compound & space group & method & result \\
\hline
MgRh4Ir3 & C2/m & r²SCAN & CIE L* 90; redness (a*) 0.00; yellowness (b*) 3; chroma in the CIE L*a*b* colour space 3 \\
Ta3W3Mo2 & Immm & r²SCAN & elastic stiffness C11 446 GPa; elastic stiffness C12 181 GPa; elastic stiffness C13 170 GPa; elastic stiffness C22 385 GPa; elastic stiffness C23 213 GPa; elastic stiffness C33 416 GPa \\
LaY$_2$RhPd$_2$Sn$_3$ & Amm2, orthorhombic & r²SCAN & minimum rhodium–tin bond distance d$_{min}$ 2.73 Å; minimum palladium–tin bond distance d$_{min}$ 2.80 Å; minimum yttrium–palladium bond distance d$_{min}$ 3.03 Å; minimum lanthanum–palladium bond distance d$_{min}$ 3.08 Å \\
HfZr2Ni2Pd2P4 & Pm & HSE & calculated E$_{gap}$ with SO coupling 0.00 eV \\